First-principles data

NaNbSe2 (space group P63/mmc), (11-20) surface, 8.8 Å film / PBEsol / work function: 3.70 eV
InGaMgO4 (space group R3m), (11-20) surface, 6.6 Å film / LDA / conduction band minimum below the vacuum level: 4.47 eV
In (indium) (space group P63/mmc), (0001) face, film thickness 5.4 Å / LDA / surface energy per unit area: 0.48 J m-2 [lab value: In (I4/mmm): mean surface energy 0.674 J/m² (high temperature, near melting point)]
delafossite LaCuO2 (space group R-3m), Zn substituting for Cu, 25% Zn / PBE / lattice parameter a: 3.871 angstrom / c-axis lattice parameter: 17.20 angstrom / average distance from the dopant site to its 2 nearest neighbors: 1.874 angstrom / relative variation of the volume per atom: 1.200 %